* Ca₅Ga₄Pb (No. 123): r2SCAN+rVV10 electronic density of states near the Fermi level (within about 0.2 eV) 0.381 states/eV per atom
* FeAlGe (No. 131): AM05 electronic density of states near the Fermi level (within about 0.2 eV) 0.641 states/eV per atom
* Fe₅CoPd₂Ni₂ (No. 123): r2SCAN electronic density of states near the Fermi level (within about 0.2 eV) 0.630 states/eV per atom, degree of spin polarisation around EF -57.20 %, highest spin moment of any atom 3.258 μ_B
* SnBiS (No. 12): LDA electronic density of states near the Fermi level (within about 0.2 eV) 0.236 states/eV per atom
* ScIr₂Cd (No. 225), in the ScIr₂In lattice: optB88-vdW electronic density of states near the Fermi level (within about 0.2 eV) 0.506 states/eV per atom, average vF 6.407 10⁵ m/s
* ThCuPO (P4/nmm): r2SCAN electronic density of states near the Fermi level (within about 0.2 eV) 0.035 states/eV per atom
* InGa₂BSb₄ (No. 160): mBEEF electronic density of states near the Fermi level (within about 0.2 eV) 0.061 states/eV per atom
* Sc₃CoPt₂ (No. 123), pressure: 12 GPa: PBEsol+SOC electronic density of states near the Fermi level (within about 0.2 eV) 0.630 states/eV per atom, max. abs. orbital moment on a single atom 0.026 μ_B
* HfTiW₂Si₄ (No. 47): r2SCAN electronic density of states near the Fermi level (within about 0.2 eV) 0.501 states/eV per atom
* Sc2C (P-3m1), -0.75% biaxial strain in the (0001) plane: OFR2 electronic density of states near the Fermi level (within about 0.2 eV) 0.783 states/eV per atom, average vF 2.142 10⁵ m/s, ΔE vs. the undeformed cell 1.967 meV per atom, direction-averaged in-plane stress σip (positive for tension) -1.968 GPa
* Mo2TiS6 (P-31m): LDA electronic density of states near the Fermi level (within about 0.2 eV) 0.512 states/eV per atom
* ScBiRu₂O₆ (No. 12): PBEsol electronic density of states near the Fermi level (within about 0.2 eV) 0.533 states/eV per atom
* ZrNb₂Ti₃Ge₂Si (No. 38), ε_biax = +1.2% in the (010) plane: vdW-DF-cx electronic density of states near the Fermi level (within about 0.2 eV) 0.347 states/eV per atom
* Rh₃CuAl₂ (No. 156): r2SCAN+rVV10 electronic density of states near the Fermi level (within about 0.2 eV) 0.492 states/eV per atom
* SbBi₃ (No. 229): PBEsol electronic density of states near the Fermi level (within about 0.2 eV) 0.547 states/eV per atom
* tetragonal MoB, pressure: 2 GPa: r2SCAN electronic density of states near the Fermi level (within about 0.2 eV) 0.309 states/eV per atom
* FeNiSe (No. 164): r2SCAN+rVV10 electronic density of states near the Fermi level (within about 0.2 eV) 0.571 states/eV per atom, degree of spin polarisation around EF 2.42 %, highest spin moment of any atom 2.950 μ_B
* BiVSe₄ (No. 12), in the BiTaSe₄ lattice: rev-vdW-DF2 electronic density of states near the Fermi level (within about 0.2 eV) 0.692 states/eV per atom, degree of spin polarisation around EF 50.59 %, highest spin moment of any atom 0.642 μ_B
* YSi2 (Fm-3m): N12 electronic density of states near the Fermi level (within about 0.2 eV) 0.523 states/eV per atom, average vF 7.716 10⁵ m/s, total-energy difference E − E_I41/amd 995.6 meV per atom
* Ba₄RhP (No. 12), ε_biax = +1.6% in the (001) plane: v2-sregTM electronic density of states near the Fermi level (within about 0.2 eV) 0.702 states/eV per atom
* YPd2Al (P63/mmc), +1% biaxial strain in the (0001) plane: PBEsol electronic density of states near the Fermi level (within about 0.2 eV) 0.558 states/eV per atom, ΔE vs. the undeformed cell 2.225 meV per atom, direction-averaged in-plane stress σip (positive for tension) 2.011 GPa
* Co₃NiGa₂ (No. 164): BEEF-vdW electronic density of states near the Fermi level (within about 0.2 eV) 0.809 states/eV per atom, degree of spin polarisation around EF -25.35 %, highest spin moment of any atom 0.808 μ_B
* LaPd5 (F-43m): r2SCAN electronic density of states near the Fermi level (within about 0.2 eV) 0.810 states/eV per atom, Hill shear modulus 34.59 GPa, modulus of elasticity (Hill average) 95.53 GPa, c11 172.8 GPa, c12 114.0 GPa, c44 38.55 GPa
* BaInP (No. 194): PBEsol electronic density of states near the Fermi level (within about 0.2 eV) 0.478 states/eV per atom
* Fe₅Co₂Sn (No. 139): LDA electronic density of states near the Fermi level (within about 0.2 eV) 1.029 states/eV per atom, degree of spin polarisation around EF -57.42 %, highest spin moment of any atom 2.450 μ_B
* Sr₂Co₂GeSi (No. 99): vdW-DF2 electronic density of states near the Fermi level (within about 0.2 eV) 0.596 states/eV per atom
* PdSi (Pm-3m), at 3 GPa: LDA electronic density of states near the Fermi level (within about 0.2 eV) 0.314 states/eV per atom, average vF 9.697 10⁵ m/s, enthalpy relative to the Pnma phase 278.7 meV per atom
* Nb₅Co₂ (No. 139): PBEsol electronic density of states near the Fermi level (within about 0.2 eV) 1.197 states/eV per atom, Hill shear modulus 38.01 GPa, modulus of elasticity (Hill average) 107.1 GPa, c11 259.3 GPa, c12 175.5 GPa, c13 150.3 GPa
* ScPt₂Cd (No. 123), pressure: 10 GPa: TM electronic density of states near the Fermi level (within about 0.2 eV) 0.259 states/eV per atom, average vF 8.043 10⁵ m/s
* InGa₄P₂N₂Sb (No. 8), pressure: 5 GPa: rSCAN electronic density of states near the Fermi level (within about 0.2 eV) 0.102 states/eV per atom
* Pd₂CuSn (No. 123): LDA electronic density of states near the Fermi level (within about 0.2 eV) 0.373 states/eV per atom, average vF 7.042 10⁵ m/s
* ZnRhF₆ (No. 148): AM05 electronic density of states near the Fermi level (within about 0.2 eV) 0.827 states/eV per atom, degree of spin polarisation around EF -91.62 %, highest spin moment of any atom 0.627 μ_B